First-principles data

Within DFT (r2SCAN), Cu2PSe3 (space group Imm2) is found to have a ΔHf of -0.1 eV atom⁻¹.

Within DFT (r2SCAN), Mg₆RhAu₃ (space group P2₁/m) is found to have a ΔHf of -0.5 eV atom⁻¹.

PrAcS₃ (space group Pnma) was studied in r2SCAN+rVV10, where its ΔHf equals -2.5 eV atom⁻¹.

Rb₃GeS₃ (space group C2/m) was studied in r2SCAN+rVV10, where its ΔHf equals -1.2 eV atom⁻¹.